ordered In0.75Ga0.25P (space group R3m) was studied in DFT (LDA), where its harmonic average of the effective mass of holes over crystal directions equals 0.134 m_0.

Cd2AsCl (space group P3m1) (+2% biaxial strain in the (0001) plane) was studied in B3LYP, where its computed band gap equals 0.00 eV.

Within PET-MAD-S 1.6 (machine-learned potential), tetragonal rutile tin dioxide (-2.4% biaxial strain in the (110) plane) is found to have a strain energy per atom of 25.48 meV per atom and an average in-plane stress (tensile positive) of -14.76 GPa.

PbSnSbCl (space group Amm2) was studied in DFT (PBE), where its average DOS within approximately ±0.2 eV of the Fermi level equals 0.328 states/eV per atom and its ⟨vF⟩ equals 6.981 10⁵ m/s.